## bare β-Si3N4(0001), surface Si atom (bonded to 4 N; 1.6 Å below the surface's top heavy atom; one of 9 alike)
r²SCAN+rVV10 results
remark: the surface is metastable, as it has a lower form
minimum Si–N bond length: 1.68 Å
Si-N bond length (max): 1.79 Å